compound, case, theory, remark, net W GPC at 200 °C [atoms/nm²], net W GPC at 300 °C [atoms/nm²]
thermal ALD cycle WCl₅ / purge / Si₂H₆ / purge for W on W(110), "doses: 10 Pa for 2 s then 100 Pa for 10 s, with 5 s purges", a mean-field microkinetic model on r2SCAN+rVV10//rev-vdW-DF2 (worse than guessing on published processes), "this model missed its lab check; some by-products' volatility is assumed; no growth of W; that may be false, as this functional puts deposition too far uphill", 0.00, 0.00